Simulation summary

When CuBr (100)/Ga2AsP (001) [zincblende (100)], lattice match 4 is calculated with r2SCAN+rVV10 with HSE06 band edges (remark: not checked against measurements), the valence offset (film less substrate) is 0.05 eV and the conduction offset (film less substrate) is 0.48 eV.